{"formula": "1T-TiTe2", "sg": "P-3m1", "case": "sheet, 1 layer", "xc": "r2SCAN+D3(BJ)", "ΔEf [eV/atom]": -0.7}